First-principles data

## aqueous [Cd(C2H4NO2)(H2O)4]⁺, octahedral, singlet, ligand bound by 1 amine N and 1 carboxyl O; ligand, in any protonation state: glycinate
ωB97M-V/SMD//B3LYP-D4 with no outer waters results
Wiberg bond index (WBI) for Cd–O(carboxyl): 0.12
WBI of the Cd–N bond to the ligand's amino group: 0.18
lowest Cd–H2O bond order (Wiberg): 0.09
highest WBI among the Cd–H2O bonds: 0.10

## [Cd(C2O4)(H2O)4](aq), octahedral, singlet, ligand bound by 2 carboxyl O; ligand, in any protonation state: oxalate
ωB97M-V/SMD//B3LYP-D4 with no outer waters results
Wiberg bond index (WBI) for Cd–O(carboxyl): 0.12
lowest Cd–H2O bond order (Wiberg): 0.09
highest WBI among the Cd–H2O bonds: 0.10